When the elementary step CH₃OH* → CH₃O* + H* on CO-covered Ru(0001) with 5.9 preadsorbed CO per nm² (slab cell with a surface area of 1.02 nm²) is calculated with harmonic transition-state theory on RPBE//rev-vdW-DF2, the log10 of the forward rate constant in s⁻¹ (200 °C) is 3.7, the log10 of the forward rate constant in s⁻¹ (300 °C) is 5.3, the log10 of the forward rate constant in s⁻¹ (400 °C) is 6.5 and the log10 of the backward rate constant in s⁻¹ (300 °C, per site at unit coverages) is 2.6.

When Al(iPr-amd)(C₂H₅)* → Al(C₂H₅)* + iPr-amd* on Al-terminated Ni₂Al₃(101̄1) (iPr-amd: N,N'-diisopropylacetamidinate) is calculated with harmonic transition-state theory on rev-vdW-DF2 (remark: this method missed its lab check on barriers), the log10 of the forward rate constant in s⁻¹ (200 °C) is 2.8, the log10 of the forward rate constant in s⁻¹ (300 °C) is 4.9, the log10 of the forward rate constant in s⁻¹ (400 °C) is 6.4 and the log10 of the backward rate constant in s⁻¹ (300 °C, per site at unit coverages) is 2.1.

We ran harmonic transition-state theory on RPBE//rev-vdW-DF2 on AlH₂Br(a) → AlH₂(a) + Br(a) on the W(110) facet and found that its log10 of the forward rate constant in s⁻¹ (200 °C) is 4.7, its log10 of the forward rate constant in s⁻¹ (300 °C) is 6.1, its log10 of the forward rate constant in s⁻¹ (400 °C) is 7.1, its log10 of the backward rate constant in s⁻¹ (300 °C, per site at unit coverages) is 7.1 and its log10 of the reaction probability per collision from the gas (300 °C) is 0.0.

When the reaction Si3H8* → SiH3SiHSiH3* + H* on Si-terminated PtSi(011) (axes b < a < c) precovered with 3.8 CH3 per nm² (1.58 nm² cell) is calculated with harmonic transition-state theory on optB88-vdW//rev-vdW-DF2 (remark: the same calculation in rev-vdW-DF2 missed its lab check on clean surfaces' barriers), the log10 of the forward rate constant in s⁻¹ (200 °C) is 9.8, the log10 of the forward rate constant in s⁻¹ (300 °C) is 10.1, the log10 of the forward rate constant in s⁻¹ (400 °C) is 10.4, the log10 of the backward rate constant in s⁻¹ (300 °C, per site at unit coverages) is 0.0 and the log10 of the reaction probability per collision from the gas (300 °C, if the layer doesn't block it) is -0.7.

We ran harmonic transition-state theory on RPBE//rev-vdW-DF2 on the H abstraction step Rh(N,N′-dimethylacetamidinate)(CO)₂* → Rh(CH₃NC(CH₃)NCH₂)(CO)₂* + H* on rhodium(111) at a C₂H₅ precoverage of 5.1 nm⁻² (1.57 nm² cell, Me-amd: N,N'-dimethylacetamidinate) (remark: a ligand is bound by another atom than usual; may be too fast, as any rise to the separated fragments isn't counted; the reactant is unbound in this method, so this means little) and found that its log10 of the forward rate constant in s⁻¹ (200 °C) is -1.5, its log10 of the forward rate constant in s⁻¹ (300 °C) is 0.9 and its log10 of the forward rate constant in s⁻¹ (400 °C) is 2.7.

When the reaction Ni(CO)* → Ni* + CO* on Ni-terminated δ-Ni2Si(100) (axes b < a < c) precovered with 5.7 CO per nm² (slab cell with a surface area of 1.05 nm²) is calculated with harmonic transition-state theory on optB88-vdW//rev-vdW-DF2 (remark: the same calculation in rev-vdW-DF2 missed its lab check on clean surfaces' barriers; the surface itself rearranges; no saddle, and the path may rise further; may be too fast, as any rise to the separated fragments isn't counted), the log10 of the forward rate constant in s⁻¹ (200 °C) is 3.3, the log10 of the forward rate constant in s⁻¹ (300 °C) is 4.8 and the log10 of the forward rate constant in s⁻¹ (400 °C) is 5.9.

We ran harmonic transition-state theory on rev-vdW-DF2 on CH₃CHI(a) → CH₂CHI(a) + H(a) on the Cu(111) facet (remark: this method missed its lab check on barriers; only an estimate, as no saddle converged; further bonds break past the saddle) and found that its log10 of the forward rate constant in s⁻¹ (200 °C) is -0.3, its log10 of the forward rate constant in s⁻¹ (300 °C) is 2.0, its log10 of the forward rate constant in s⁻¹ (400 °C) is 3.6 and its log10 of the backward rate constant in s⁻¹ (300 °C, per site at unit coverages) is 5.9.

When CH₃CH(CH₃)N* → CH₃C(CH₃)N* + H* on the Ni/Si-terminated NiSi(010) surface (lattice parameters b < a < c) is calculated with harmonic transition-state theory on rev-vdW-DF2 (remark: this method missed its lab check on barriers), the log10 of the forward rate constant in s⁻¹ (200 °C) is 3.7, the log10 of the forward rate constant in s⁻¹ (300 °C) is 5.3, the log10 of the forward rate constant in s⁻¹ (400 °C) is 6.4 and the log10 of the backward rate constant in s⁻¹ (300 °C, per site at unit coverages) is 4.9.